{"formula": "TaHfSi(010)", "sg": "Amm2", "case": "5.3 Å film", "xc": "PBEsol", "DOS within ~0.2 eV of E_F [states/eV per atom]": 0.658}
{"formula": "AlInAs2(10-10)", "sg": "P-3m1", "case": "10.0 Å film", "xc": "PBEsol", "DOS within ~0.2 eV of E_F [states/eV per atom]": 0.478}
{"formula": "WMo2", "sg": "Fmmm", "xc": "PBE", "DOS within ~0.2 eV of E_F [states/eV per atom]": 0.568, "average band velocity magnitude at E_F [10⁵ m/s]": 7.380}
{"formula": "BiY2O2(100)", "sg": "I4/mmm", "case": "9.7 Å film", "xc": "rev-vdW-DF2", "DOS within ~0.2 eV of E_F [states/eV per atom]": 0.203}